Calculated properties

At the PBEsol on HSE06 geometries level, Tc_Si in 4H-silicon carbide (4H polytype, charge 0, spin 1/2, on the quasi-cubic site of Si, about C1 symmetry, nucleus: Tc with 4 C at 1.97 to 2.04 Å, part of the defect and with the most spin) shows a Voronoi spin population of the atom of 0.731 electrons.
At the r2SCAN with HSE06 band edges level, Rh on Al's site in zinc-blende AlP (F-43m) shows a highest thermodynamically stable charge state of 2 e and a lowest thermodynamically stable charge state of -1 e.
According to r²SCAN, an O atom (bonded to 3 In and 1 Zn; 3.13 Å from the defect) at an O vacancy with one H 3.3 Å away (charge -1; as H on metal; the missing O was bonded to 3 In and 1 Zn; the metals nearest to the vacant site are In at 1.8 Å, In at 1.9 Å, In at 2.0 Å, In at 3.4 Å and In at 3.5 Å) in amorphous In-Zn-O with In:Zn = 2:1 (remark: such values missed their lab check; a learned potential made the glass; metals trap two of the electrons, and in HSE06 such forms are almost never as stable as charge +1; the sign means little, as η is near 1) has a ¹⁷O C_Q of -2.87 MHz and a η (EFG) of 0.98.
According to PBEsol, the band of the bend of SiH bonded to four Mo (the lower in wavenumber of 2 such; one mode per cell) at the reacting site before the step SiH2* → SiH* + H* (earlier: SiH4 dissociates at its bond to H, then the fragment gives H to the face) on adsorbate-free Mo(110) (1.1 nm² cell) (remark: such values missed their lab check in r2SCAN+rVV10) has a harmonic frequency ω of 444 cm⁻¹.
According to ωB97M-V/SMD//B3LYP-D4, solution-phase oxidation of the Si-Si linkage of SiH(OSiH3)(SiH3)-SiH3 (a molecular cluster representing silicon's native oxide) by H2O2 together with HCl in water (3 further explicit waters, etchant at 1 mol/L, its parts already together, one-step oxidation) (remark: this method missed its lab check) has a Gibbs free energy of association of the separated reactants into the reactant complex at 25 °C of 31.2 kJ mol⁻¹, a TS free energy vs. isolated reactants (2 new Si-O bonds, Si-Si and O-O cleaved, 2 H transfers) at 25 °C of 113.2 kJ mol⁻¹ and a ΔG(separated reactants → product complex) at 25 °C of -501.3 kJ mol⁻¹.
According to HSE06 on r2SCAN geometries, an In atom (bonded to 6 O; 2.68 Å from the defect) at interstitial H (charge +1; as a hydroxyl; nearest metals In at 2.7 Å, Zn at 2.7 Å, Zn at 2.8 Å, In at 2.8 Å and In at 2.9 Å) in a-In–Ga–Zn–O with cation ratio In:Ga:Zn = 4:1:1 (remark: such values missed their lab check, which had only other elements; a learned potential made the glass) has a quadrupole coupling constant C_Q of ¹¹⁵In of -170 MHz.
According to HSE06-D3(BJ)//r2SCAN+rVV10, the etch step (*O)2SiF2 + HF(g) + NH3(g) → (*O)SiF3 + *OH + NH3(g) (HF breaking the Si-O back bond, with NH3 as the proton's relay; once the site has reacted with 2 HF) on α-quartz SiO2(0001) (bare, siloxane-bridged surface, no silanols) (1.44 nm² cell) (remark: one edge is a state of the slab's back; the saddle covers only a later part of the step) has a calculated transition-state bandgap of the thin slab with surface states of 7.23 eV.
At the HSE06 ΔSCF on r2SCAN+rVV10 geometries level, a Cl atom (bonded to 2 F, and to O of the surface) of intact adsorbed ClF3 on amorphous HfO2 with 6.7 F per nm² (coverage 0.84 per nm²) (remark: not checked against measurements; one small patch, and a learned potential made the glass; the surface is metastable, as it has a lower form; partly dissociated, with a bond stretched by over 18%; at best metastable, as a reacted form is lower; less sure, as electrons probably drifted into a level that the hole pulls down) shows a XPS chemical shift of Cl 2p3/2 vs. Cl bonded to 3 F in ClF3(g) of -2.81 eV.
According to rev-vdW-DF2, an ordered monolayer of the phosphonic acid C8H19O3P (R-PO(OH)2 → RPO3H* + H*, R = octyl, H* on a surface anion) on bare (1-102)-oriented α-Al2O3 substrate (2.74 molecules per nm², 2 per cell) (remark: protons moved, so the layer isn't quite the equation's product) has a gauche defect count of the molecular tails of 0 per cell, an average number of bonds between adsorbate and surface, Nb of 2 per molecule and an average O–Al bond length (molecule–surface) of 1.83 angstrom.
At the PBEsol on r2SCAN geometries level, dissolved Y in Rh (metallic rhodium) (Fm-3m) (remark: the same calculation in r2SCAN missed its lab check on differences between solutes) shows an equilibrium vacancy-mechanism diffusion activation energy Q, measured from its lowest-energy site of 3.59 eV.
At the rev-vdW-DF2 level, the surface reaction Mo(NH2)Cl5(ads) → MoCl5(ads) + NH2(ads) on Mo/N-terminated β-Mo2N(001) (remark: this method missed its lab check; the path may rise further; only an estimate, as no saddle converged; further bonds break past the saddle) shows an activation barrier relative to the adsorbed reactant of 0.45 eV.
According to CCSD(T)//ωB97X-D3(BJ), the gas-phase dissociative electron attachment e⁻ + SiCl3(OSiMe3) → SiCl2(OSiMe3)⁻ + Cl (remark: not checked against measurements) has a thermodynamic threshold energy at 0 K of 2.28 eV.
According to ωB97X-D3(BJ), the product complex of the gas-phase ligand exchange SiH3N(CH3)2 + Ga(CH3)3 → SiH2(CH3)(N(CH3)2) + GaH(CH3)2 (singlet) has a Ga–H separation for the bond created by the reaction of 1.60 angstrom and a MBO(Ga–H) for the bond formed during the reaction of 0.93.
According to r2SCAN+rVV10, the band of the bend of SH bonded to Hf and Zn (the highest in wavenumber of 4 such; one mode per cell) at the reacting site after the step S-H* + HfCl4 → S-HfCl3* + HCl on zinc-blende ZnS(110) with 1 ML of H2S (one per surface Zn), one-third dissociated into SH and H (1.2 nm² cell) (remark: not checked against measurements; the product may have lower forms) has an IR intensity per cell with the field normal to the surface of 3.1 km/mol.
At the PBEsol ΔSCF on r2SCAN+rVV10 geometries level, a Ga atom (in C2H6Ga; bonded to 2 C, and to 2 N of the surface) of the adsorbed product of the step N-H* + GaMe3 → N-GaMe2* + CH4 on GaN(10-10), with one NH2 on each top Ga and one H on each top N (coverage 1.01 per nm²) (remark: its lab check passed, but had no case like this; the product may have lower forms) shows a ΔEB(Ga 2p3/2) relative to the substrate line of -0.01 eV.
According to HSE06, B_i in BN (boron nitride) (F-43m) (net spin 0 μB at charge +1 and 1 μB at charge 0, in a metastable form at charge +1) has a donor level (+/0) above Ev of 2.76 eV and a donor level (+/0) below Ec of 3.03 eV.
At the BEEF-vdW on rev-vdW-DF2 geometries level, an ordered monolayer of the alcohol C8H18O (R-OH → RO* + ½ H2, R = octyl) on unfunctionalized TiN(100) (4.48 molecules per nm², 2 per cell) (remark: this kind of calculation missed its lab check; such changes were mostly too negative) shows a work function difference (coated minus uncoated) of 0.41 eV.
At the r²SCAN level, Zr substituting for Al at the Σ5 (210)[001] symmetric tilt grain boundary in CsCl-type NiAl (one Zr atom per 0.37 nm² of boundary, pulled along its normal at 0 K with the lateral lattice held, 88-site bicrystal 5.7 Å across at its narrowest with boundaries 14 Å apart, strain counted from the clean bicrystal's length) shows a distance between the Al-Ni neighbours that the load stretches most (at the highest stress) of 3.74 Å, a radius of the largest empty sphere at the stress maximum, to the nearest atomic centre of 2.2 angstrom and a largest lateral slip between neighbouring atoms at the highest stress of 0.5 angstrom.
According to HISS, oxygen interstitial close to the amorphous Al2O3/amorphous InGa3Zn2O8 interface (2.9 Å into the amorphous Al2O3 from interface 2, bonded to 2 O at charge +2, bonded to 3 Al at charge -2) (remark: one site in one model; the same calculation in HSE06 missed its lab check) has a defect level (0/-2) above EV of a-InGa3Zn2O8 of 2.83 eV.
According to ωB97M-V//ωB97X-D3(BJ), the gas-phase dissociation YCl3(NMe3) → YCl2(NMe3) + Cl (remark: not checked against measurements) has an energy required to break the bond at T = 0 K of 5.83 eV.
According to RPBE, interstitial N at the Σ5 (310)[001] symmetric tilt grain boundary in fcc Cu (one N atom per 0.20 nm² of boundary, pulled along its normal at 0 K with the lateral lattice held, 40-site bicrystal 3.6 Å across at its narrowest with boundaries 12 Å apart, strain counted from the clean bicrystal's length, tension positive) has a normal stress at 0% strain of -3.3 GPa, a normal stress at 3% strain of 1.0 GPa, a normal stress at 6% strain of 4.8 GPa, a normal stress at 9% strain of 6.6 GPa, a normal stress at 12% strain of 8.6 GPa and a normal stress at 13.5% strain of 9.3 GPa.
At the transition-state theory with Eckart tunneling on PW6B95-D3(BJ)//ωB97X-D3(BJ) level, the gas-phase protolysis Rh(hfac)(CO)2 + (CH3)2NNH2 → Rh(CH3N(CH3)NH)(CO)2 + Hhfac (Hhfac: hexafluoroacetylacetone (enol), hfac: hexafluoroacetylacetonate) (remark: the same calculation in ωB97M-V missed its lab check on rates; a lower saddle may exist; one step's saddle wasn't found in DFT) shows a log₁₀[k∞(100 °C)/(cm³ molec⁻¹ s⁻¹)] of -21.9, a log₁₀[k∞(200 °C)/(cm³ molec⁻¹ s⁻¹)] of -20.6, a log₁₀[k∞(300 °C)/(cm³ molec⁻¹ s⁻¹)] of -19.8 and a log₁₀[k∞(400 °C)/(cm³ molec⁻¹ s⁻¹)] of -19.1.
According to r2SCAN+rVV10 on r2SCAN geometries, Pt_i in a-SiN:H ([H] = 20 at.%) (charge +3, Fermi level at mid-gap, mean over cells' lowest sites) (remark: not checked against measurements; the glass is a bond-switching model; charge or spin leaves the guest in some cells; the guest binds to a flaw of the glass in some cells) has a formation energy in the Pt-rich limit (bulk Pt reference) of 6.15 eV and a solution energy with a gas-phase Pt atom as reference of 0.04 eV.
At the rev-vdW-DF2 level, the reaction HfBr4(g) + 1/2 Si2Cl6(g) + 7/2 H2(g) → HfSi(s) + 4 HBr(g) + 3 HCl(g) (remark: this method missed its lab check, putting depositions too far uphill) shows an E_elec(products) − E_elec(reactants) of 6.07 eV, a reaction free energy at 200 °C with each gas at 1 bar of 4.63 eV, a reaction free energy at 300 °C with each gas at 1 bar of 4.34 eV and a reaction free energy at 400 °C with each gas at 1 bar of 4.06 eV.
At the r2SCAN+rVV10 level, layered hexagonal AlN co-doped with 16.7 cat% Ca and 16.7 cat% Ti, held flat (clamped to the wurtzite phase's (0001) plane at -2% biaxial strain, one quasi-random Al32Ca8Ti8N48 cell) shows an effective coordination of N atoms of 3.1 and an average bond length of N of 1.838 angstrom.
At the rev-vdW-DF2 level, Al(CH3CH(CH2)CH3)3Cl* + RuCl(CO)3* → Al(CH3CH(CH2)CH3)2Cl* + Ru(CH3CH(CH2)CH3)Cl(CO)3* on the Al/Ru-terminated RuAl(110) surface (remark: this method puts whole depositions too far uphill; a ligand is bound by another atom than usual) shows a reaction energy for separately adsorbed reactants and products of -1.08 eV.
According to r2SCAN+rVV10, supported Ti_3 cluster on bare β-phase Si3N4(0001) (lowest form found, including any reaction with the surface) (remark: may include a change of the surface itself; it reacts with the surface, and a lower structure may well be missing; the surface is metastable, as it has a lower form) has a cluster net charge from Bader analysis of 5.85 e, a net Hirshfeld spin moment of the cluster of 0.0 Bohr magnetons and a cluster–support adhesion energy, E_adh (gas-phase cluster fixed in the adsorbed geometry as reference, positive for binding) of 18.01 eV.
At the all-electron r2SCAN ΔSCF on r2SCAN+rVV10 geometries level, an N atom (bonded to N and O) of gaseous nitrous oxide (N2O) (isolated molecule) shows a XPS chemical shift of N 1s vs. N bonded to 3 H in NH3(g) of 7.03 eV.
At the DD-r2SCAN + one-dimensional multiphonon theory with HSE06 coupling level, a vacancy of Te in ZnTe (F-43m) (net spin 1 μB at charge +1 and 0 μB at charge 0) (remark: one charge is never the lowest (negative U); one vibration describes it poorly; from an extrapolated curve; such values missed their lab check badly, and real capture can be far faster) shows a σp(T = 300 K) for direct multiphonon capture of a hole at a defect of charge 0 of 1.3e-14 cm².
According to HSE06, an O vacancy with Mg in place of Hf beside it near the interface of amorphous HfO2 on amorphous SiO2 (1.2 Å into the amorphous HfO2 from interface 1) (remark: one site in one model; a metastable level; a nearby site is lower; a lower state of another sort isn't counted; this method missed its lab check) has a defect level (-1/-2) above EV of a-HfO2 of 4.53 eV.
At the HSE06 level, (V_O + N) near the interface of amorphous Al2O3 with overlying orthorhombic Hf0.5Zr0.5O2(100) (0.7 Å into the amorphous Al2O3 from interface 1) (remark: one site in one model) shows a net magnetic moment (spin only) in charge state 0 of 1 Bohr magnetons, a distance from the N atom to its nearest bonded neighbor, Al, in the 0 charge state of 1.877 angstrom, a partial charge of the nitrogen atom from intrinsic atomic orbitals, charge state 0 of -0.75 e and a maximum on-site spin moment from Hirshfeld partitioning, on N, charge state 0 of 0.70 Bohr magnetons.
According to ωB97X-D3(BJ), the entrance-channel complex of the gas-phase Al(CH3O)(CH3)Cl + CH3OH → Al(CH3O)2Cl + CH4 protolysis (singlet) has a H–C separation for the bond created by the reaction of 3.27 angstrom and a MBO(H–C) for the bond formed during the reaction of 0.00.